Computed values

regular Si-Si bond with added O near the interface of Si4O5N2 on Si(001), 1.0 Å on the silicon side of interface no. 1 | DFT-HSE06 (remark: one site in one model) | net spin moment (charge state 0): 0.00 μB | length of the O atom's shortest bond, to Si (charge state 0): 1.629 Å | intrinsic atomic orbital (IAO) charge of the O atom (charge state 0): -0.90 e
two-atom system of uncharged Ne and Rb in free space, lowest-lying state found, measured from the free-atom dissociation limit | scalar-relativistic ωB97M-V (remark: not checked against measurements) | interaction energy (3 Å apart): 0.061 eV
B_Zr in ZrSi2(021) (Si-terminated, site depth 4.3 Å), axes c < a < b, B relaxes off the site | BEEF-vdW on rescaled rev-vdW-DF2 geometries (remark: the same calculation in rev-vdW-DF2 missed its lab check on pure metals; metastable, as a structure with a displaced host atom lies lower; reference state: a host atom moved far off its site; reference state: metastable, as the impurity lies lower away from the site) | segregation energy (from the like site 4.6 Å deep, negative if this site is favored): -0.39 eV
gas-phase reaction W((CH3)3CN)2(N(CH3)2)2 → W((CH3)3CN)2(CH3NCH2) + HN(CH3)2 | PBE0-D3(BJ) | magnitude of the transition state's imaginary frequency: 1518 cm-1 | C-H distance in the transition state (breaking bond): 1.493 Å | W-N distance in the transition state (breaking bond): 2.12 Å | N-H distance in the transition state (forming bond): 1.32 Å
two-atom system of uncharged Be and Mn in free space, lowest electronic state found, unrestricted calculation | scalar-relativistic MP2 (remark: less sure, as one determinant describes the pair poorly; unlike r2SCAN's) | net number of unpaired spins (1.6 Å apart): 5
monoclinic HfO2 [P21/c], S on O's site, charge -1, spin 1/2, on the O site with 3 Hf at a mean 2.08 Å, about C1 symmetry, nucleus: S with 3 Hf at 2.37 to 2.52 Å and 2 O at 2.66 to 2.70 Å, part of the defect, 2.39 Å from the atom with the most spin | DFT-HSE06 | quadrupole coupling eQVzz/h of ³³S: -6.96 MHz | field-gradient asymmetry η: 0.22 | net spin on the atom (in its Voronoi cell): 0.014 electrons | net s spin on the atom (in its PAW sphere): -0.001 electrons | net p spin on the atom (in its PAW sphere): -0.004 electrons | net d spin on the atom (in its PAW sphere): 0.004 electrons
W(110), with half a layer of O in threefold hollows (2×1), reaction MoF6 → MoF5* + F*, 1.13 nm² cell | optB88-vdW//r2SCAN+rVV10 (remark: r2SCAN+rVV10 missed its lab check on barriers) | transition-state energy (relative to the separated reactants): -1.23 eV
NH3 adsorbed on α-quartz SiO2(0001) with 9.7 geminal silanols per nm², coverage 0.70 per nm², intact | rev-vdW-DF2//r2SCAN+rVV10 (remark: the same calculation in r2SCAN+rVV10 missed its lab check) | adsorption energy (negative if bound): -0.58 eV
HfRh3 [Pm-3m, #221], at the r2SCAN equilibrium geometry | LAK + Boltzmann transport with a constant mean free path (remark: the same calculation in r2SCAN missed its lab check) | ordinary weak-field Hall coefficient at 295 K (negative if electron-like): 1.33 ×10⁻¹⁰ m³/C
ring cleavage of cyclo[BBB]* to give BBB* on the (211) facet of Rh | harmonic transition-state theory on optB88-vdW//rev-vdW-DF2 (remark: the same calculation in rev-vdW-DF2 missed its lab check on barriers; the surface itself rearranges; the saddle has no imaginary mode on a rigid slab; the barrier may be too low, as DFT didn't follow the whole path) | log10 of the backward rate constant in s⁻¹ (300 °C): 5.2
beta-Ga2O3 [C2/m], vacancy of Ga next to a vacancy of O, charge 0, spin 1/2, on the Ga site with 4 O at a mean 1.84 Å and the O site with 3 Ga at a mean 1.91 Å, about Cs symmetry, nucleus: O with 4 Ga at 1.89 to 2.14 Å, 2.71 Å from the atom with the most spin, mean of 2 alike | r2SCAN on HSE06 geometries (remark: in a test radical the isotropic part was over 25% off the all-electron value) | isotropic ¹⁷O hyperfine coupling a: -6.03 MHz | axial ¹⁷O hyperfine coupling b (A∥ = a + 2b): -5.10 MHz
4H-silicon carbide [P63mc, #186], native C interstitial paired with interstitial H, 4H polytype, charge -1, C1 symmetry, local vibrational mode: the 3rd highest of 7 found about its light atoms, an asymmetric C-C-Si stretch | PBEsol at r2SCAN's lattice (remark: further local modes may be missing) | harmonic wavenumber: 1331 cm-1